{"compound": "a free-standing (001) film of 6 cation layers cut from tetragonal (P42/nmc) Hf0.5Zr0.5O2", "system": "indexed on a 3.6 × 3.6 × 5.2 Å cell, Hf and Zr in alternate planes, with 1 × (O added as a peroxide) on each face per 26 Å² cell", "method": "r²SCAN+rVV10", "remark": "not checked against measurements", "cation interlayer relaxation Δd_1,2 vs. bulk (counted from the surface inward, top and bottom averaged) [%]": 0.4, "cation interlayer relaxation Δd_2,3 vs. bulk (counted from the surface inward, top and bottom averaged) [%]": 0.5, "cation interlayer relaxation Δd_3,4 vs. bulk (counted from the surface inward, top and bottom averaged) [%]": 0.4}